r2SCAN predicts that K4La3PuO8 [R-3m] has a Pu atomic magnetic moment μ(Pu) of 4.40 μ_B.
r2SCAN predicts that FePt₅Rh₄ [Pmmm] has a Fe atomic magnetic moment μ(Fe) of 3.41 μ_B.
r²SCAN+U predicts that Br₆CeCs₂Na double perovskite has a Ce atomic magnetic moment μ(Ce) of 1.00 μ_B.
r²SCAN+rVV10 predicts that AgCl₈Li₂Np [P-1] has an Ag atomic magnetic moment μ(Ag) of -0.37 μ_B and a Np atomic magnetic moment μ(Np) of 2.80 μ_B.